Calculated properties

Within r²SCAN, a (02-21) slab of rhombohedral Hf₃Cs₃Ge₃SbO₁₆ in R3m, no. 160 is found to have a surface energy σ of 0.81 J m⁻².
A (021) slab of orthorhombic W₂TaSi₆ in C222, no. 21 was studied in r²SCAN, where its surface energy σ equals 2.06 J m⁻².
Within r²SCAN, the (102) surface of ZnGa2ZrN4 in I-42m is found to have a surface energy σ of 1.73 J m⁻².
Within r²SCAN+U, the (101) surface of MgFeRhO4 in Imma (remark: may be polar) is found to have a surface energy σ of 1.73 J m⁻².
Within r²SCAN, a (110) slab of cubic WYBaKO₆ in F-43m, no. 216 is found to have a surface energy σ of 1.26 J m⁻².
A (01-12) slab of trigonal SnGeSb₂Te₂ in P3m1, no. 156 was studied in r²SCAN+rVV10, where its surface energy σ equals 0.40 J m⁻².
Within r²SCAN+rVV10, a (120) slab of orthorhombic beryllium iodide in Ibam, no. 72 is found to have a surface energy σ of 0.12 J m⁻².
A (110) slab of cubic AgZr₃ in Pm-3m, no. 221 was studied in r²SCAN+rVV10, where its surface energy σ equals 1.90 J m⁻².
Within r²SCAN+D4, a (10-11) slab of trigonal AlGaSi₂Se₂ in P-3m1, no. 164 is found to have a surface energy σ of 0.97 J m⁻².
Within r²SCAN+rVV10, the (10-13) surface of BaAgP in P63/mmc is found to have a surface energy σ of 0.89 J m⁻².
Within r²SCAN+rVV10, the (100) surface of Cd3Zn5Br16 in C2 is found to have a surface energy σ of 0.24 J m⁻².
A (211) slab of orthorhombic Ga₂Ca₂O₅ in Ima2, no. 46 was studied in r²SCAN, where its surface energy σ equals 1.39 J m⁻².
Within r²SCAN, the (116) surface of Zr6RuOs2 in I4/mcm is found to have a surface energy σ of 2.06 J m⁻².
A (10-14) slab of trigonal PtNiSe₂Br₂ in P-3m1, no. 164 was studied in r²SCAN+rVV10, where its surface energy σ equals 0.61 J m⁻².
A (201) slab of orthorhombic AlNb₆Ta in Pmm2, no. 25 was studied in r²SCAN, where its surface energy σ equals 2.37 J m⁻².
A (201) slab of tetragonal Ga₆La in P4/mmm, no. 123 was studied in r²SCAN, where its surface energy σ equals 0.71 J m⁻².
Within r²SCAN, a (001) slab of tetragonal Mn₄Li₃As₄ in P-42m, no. 111 is found to have a surface energy σ of 0.38 J m⁻².
A (111) slab of cubic Bi₃Sm in Pm-3m, no. 221 was studied in r²SCAN+rVV10, where its surface energy σ equals 0.53 J m⁻².
A (11-21) slab of hexagonal HgAgBa₃Sb₃ in P-6, no. 174 was studied in r²SCAN (remark: may be polar), where its surface energy σ equals 0.55 J m⁻².
Within r²SCAN, a (111) slab of orthorhombic MoWI₄ in Cmc2₁, no. 36 is found to have a surface energy σ of 0.11 J m⁻².
A (001) slab of tetragonal MgAg₂GeS₄ in I-42m, no. 121 was studied in r²SCAN, where its surface energy σ equals 0.37 J m⁻².
Within PBEsol, a (10-12) slab of hexagonal V₆ON₅ in P-62m, no. 189 is found to have a surface energy σ of 4.07 J m⁻².
A (31-2) slab of monoclinic MoZr₅ in C2/m, no. 12 was studied in r²SCAN, where its surface energy σ equals 1.70 J m⁻².
The (10-11) surface of beta-MoSi2 in P6222 was studied in r²SCAN, where its surface energy σ equals 2.15 J m⁻².
A (100) slab of orthorhombic HgAg₃Pd₄ in Pmmm, no. 47 was studied in r²SCAN, where its surface energy σ equals 1.17 J m⁻².
A (113) slab of tetragonal AlGaOs₃Ge₃ in P-4, no. 81 was studied in r²SCAN (remark: may be polar), where its surface energy σ equals 2.03 J m⁻².
The (010) surface of Ag3SnGe3SiP6 in Cm was studied in r²SCAN+rVV10, where its surface energy σ equals 1.07 J m⁻².
Within r²SCAN, a (01-12) slab of rhombohedral Si₂O₇ in R-3m, no. 166 (remark: may be polar) is found to have a surface energy σ of 0.75 J m⁻².
Within r²SCAN+rVV10, a (001) slab of orthorhombic Pd₂K₄PoSe₂S in Pmm2, no. 25 (remark: may be polar) is found to have a surface energy σ of 0.48 J m⁻².
The (011) surface of Ga2Te5 in Cmc21 was studied in r²SCAN+rVV10 (remark: may be polar), where its surface energy σ equals 0.37 J m⁻².
Within r²SCAN+rVV10, a (110) slab of cubic magnesium polonide in F-43m, no. 216 is found to have a surface energy σ of 0.39 J m⁻².
The (101) surface of ReCuAl2 in P4/mmm was studied in r²SCAN, where its surface energy σ equals 2.02 J m⁻².